| Compound | Space group | Case | Functional | Remark | Absolute Seebeck coefficient S(T = 300 K) at doping level N = 1e+18 cm⁻³ [μV K⁻¹] | Absolute Seebeck coefficient S(T = 300 K) at doping level N = 1e+19 cm⁻³ [μV K⁻¹] | Absolute Seebeck coefficient S(T = 300 K) at doping level N = 1e+20 cm⁻³ [μV K⁻¹] | Absolute Seebeck coefficient S(T = 300 K) at doping level N = 1e+21 cm⁻³ [μV K⁻¹] |
|---|---|---|---|---|---|---|---|---|
| Er2NiAs2 | P63/mmc | holes | HSE | - | -10 | -10 | -8 | -2 |
| rocksalt ErP | - | electrons as charge carriers | r2SCAN with spin–orbit coupling | The undoped crystal's own electrons and holes change the coefficient by 10 μV/K or more up to 10²⁰ per cm³ at 300 K, up to 10²⁰ at 600 K and up to 10²¹ at 900 K, and the second set's often at heavier doping and lower temperature too. Those values hang on the overlap, and on giving electrons and holes the same relaxation time. r2SCAN can close a real gap. In the DFT code and without spin-orbit coupling, HSE06 gives these bands no gap | -5 | -5 | -6 | -13 |
| ThZr2F12 | C2/m | electrons | r2SCAN with spin–orbit coupling | - | -629 | -431 | -237 | -65 |
| monoclinic Dy₂O₂(SO₄) | C2/c | valence-band holes | r2SCAN with spin–orbit coupling | - | 781 | 582 | 384 | 188 |